## amorphous Ga₂O₃, Ga atom (bonded to 4 O at 1.79 to 1.91 Å), defect-free, quenched sample 8
LAK on r2SCAN geometries results
remark: such values missed their lab check; a learned potential made the glass
C_Q (e²qQ/h) of ⁷¹Ga: 20.2 MHz

## *BH₃ → *BH₂ + *H on Mo(321) predosed with iodine to 6.3 atoms nm⁻², 1.11 nm² cell
r2SCAN+rVV10//rev-vdW-DF2 results
remark: not checked against measurements
reaction energy with each species adsorbed separately: -0.63 eV

## gaseous AlMe2(NHMe), name: dimethyl(methylamido)aluminium
binary-encounter-Bethe (BEB) theory on Hartree-Fock orbitals with an ωB97M-V threshold results
remark: this method missed its lab check
total electron-impact ionization cross section at the peak: 14.3 Å²

## Zr-N bond breaking at the oxidized surface of zirconium nitride (modeled by the cluster ZrF₃-NH₂) by an aqueous F⁻ etchant, 3 further explicit waters, etchant at 1 mol/L, a path on which the metal first binds the new group
B3LYP-D4/C-PCM results
remark: this method missed its lab check; the metal has fewer neighbors than in many solids, so may react far more easily than its film; the metal may hold too few waters; ωB97M-V's barriers on metals are below measured ones
Gibbs free energy increase at 25 °C between the two points that define the ωB97M-V barrier: 57.5 kJ mol⁻¹

## a-In-Ga-O (cation ratio In:Ga = 1:5), O atom (bonded to 2 In and 1 Ga; 3.31 Å from the defect) at interstitial H (charge -1; as a hydroxyl; nearest metals Ga at 2.2 Å, Ga at 2.4 Å, In at 2.7 Å, In at 3.0 Å and Ga at 3.2 Å)
DFT (r2SCAN) results
remark: not checked against measurements; a learned potential made the glass; metals trap two of the electrons, and in HSE06 such forms are almost never as stable as charge +1; includes a lasting rearrangement of the glass; without the cell's charged background, about 0.2 eV higher per unit of positive charge; with the core hole its sign may differ
O 1s binding energy shift in the initial-state approximation, relative to the O mean in the pristine film: -0.69 eV
O 1s binding energy shift in the initial-state approximation, relative to the same atom without the defect: -0.65 eV

## amorphous phase of In-Ga-Zn-O with 4:1:1 cation stoichiometry, O atom (neighbours In at 2.09 Å (which has 4 O), In at 2.17 Å (6 O), In at 2.19 Å (5 O), In at 2.27 Å (6 O)), defect-free, quenched sample 7, 1 eV broadening, energy scale calibrated to ZnO's measured peak
LAK with a full core hole on r2SCAN geometries results
remark: such values missed their lab check; a learned potential made the glass
O K-edge absorption onset at a cross section of 0.25 Mb: 531.68 eV
O K-edge XAS centroid (528–548 eV): 538.07 eV
O K-edge NEXAFS peak position (1st of 3): 533.3 eV
energy position of oxygen K-edge XANES peak 2 of 3: 536.6 eV
E_peak (O K-edge absorption, peak 3 of 3): 539.7 eV

## h-BN-like ZnO with 25% Cd substitution on the cation sublattice, layers constrained to be planar, clamped to the wurtzite phase's (0001) plane at 0% biaxial strain, one quasi-random Zn36Cd12O48 cell
HSE06 on r2SCAN+rVV10 geometries results
remark: this method missed its lab check
calculated energy gap (counting any defect levels): 2.34 eV

## Si₂N₂O in Cmc2₁, no. 36, Si-site Cr (Cr_{Si}), net spin 2 μB at charge 0 and 3 μB at charge -1
DFT (r2SCAN) results
remark: such values missed their lab check
emission FWHM at 0 K for electron capture in charge state 0: 0.60 eV
0 K emission peak width (FWHM) for capture of a VBM hole by the -1 charge state: 0.60 eV

## Ir atom dissolved interstitially in amorphous MgSiO₃, charge +2, Fermi level at mid-gap, mean over cells' lowest sites
DD-PBE0 on r2SCAN geometries results
remark: not checked against measurements; a learned potential made the glass
E_sol vs. isolated Ir atom: -2.30 eV

## adsorbed layer of CH₃ on Al-terminated NiAl(100), 1.0 nm² cell
r2SCAN+rVV10//rev-vdW-DF2 results
remark: not checked against measurements
average chemisorption or physisorption energy per adsorbate at 11.0 per nm², negative if bound: -2.01 eV

## gas-phase conversion of MoCl₃I to MoCl₂I₂ via protonolysis by HI with release of HCl
r2SCAN-D4//ωB97X-D3(BJ) results
remark: the same calculation in ωB97M-V missed its lab check on transition metals' reaction enthalpies
enthalpy change of the reaction at 298 K: -6.1 kJ mol⁻¹

## ZrSi2 in Cmcm, randomly placed Cl atoms on Si sites, 5.9 per 100 lattice sites, or 9% of the Si sites, atoms at rest, averaged over directions
PBEsol + Kubo-Greenwood results
ρ_res: 141 uOhm cm
residual resistivity per unit defect concentration: 24 μΩ cm per % of sites

## monoclinic As₂Se₃ in P2₁/c, no. 14, As-site Pt (Pt_{As}), on the 4e site with 3 Se neighbours at a mean 2.42 Å, with the pure elements as reservoirs
hybrid DFT (HSE06) results
remark: a hybrid suits this metal reservoir poorly; not checked against measurements
defect formation energy at mid-gap: 0.74 eV
ground-state defect charge for EF − EV = Eg/2: 0.00 e
E_form at the VBM (q = +1): 0.19 eV
E_form at the VBM (q = 0): 0.74 eV
E_form at the VBM (q = -1): 1.98 eV
E_form at the VBM (q = -2): 3.61 eV

## reaction Ir(EtCp)(CO)2* → Ir(CO)2* + (EtCp)* on Ir(111)
harmonic transition-state theory on RPBE//rev-vdW-DF2 results
remark: an adsorbate's ring lies on the surface, and has nearly left its metal
log10 of the forward rate coefficient in s⁻¹ at 200 °C: 10.2
log10 of the forward rate coefficient in s⁻¹ at 300 °C: 10.7
log10 of the forward rate coefficient in s⁻¹ at 400 °C: 11.1

## rhombohedral perovskite AlLaO₃, N-N pair (N_{O}–N_{O}), charge 0, C1 symmetry, atom: one of the defect's two N, with 1 N, 2 Al and 4 La as neighbours
DFT (r2SCAN) results
highest single-atom vibrational wavenumber with all other atoms frozen: 678 cm^-1
single-atom vibrational frequency along the axis of intermediate stiffness with all other atoms frozen: 453 cm^-1
Einstein wavenumber along the softest principal axis (all other atoms fixed): 412 cm^-1

## wurtzite AlN in P63mc, Ca on Al's site next to a vacancy of N, charge -1, spin 1/2, about C1 symmetry, nucleus: N with 4 Al at 1.91 to 1.92 Å and 1 Ca at 2.95 Å, 1.92 Å from the atom with the most spin
hybrid DFT (HSE06) results
¹⁴N principal hyperfine coupling constant (smallest in magnitude): 22.2 MHz
¹⁴N A-tensor eigenvalue of intermediate magnitude: 22.6 MHz
¹⁴N hyperfine A-tensor eigenvalue with the largest absolute value: 28.6 MHz
core spin-polarisation contribution to the ¹⁴N Fermi contact term: -1.51 MHz